First-principles data

- MgPt5Pd2(100) surface in I4/mmm, No. 139, d_slab = 5.8 Å: hybrid DFT (HSE06) (remark: doubtful: the k-mesh, or the interpolation on it, may be too coarse) electronic DOS in a window of about ±0.2 eV centered on the Fermi energy 0.781 states/eV per atom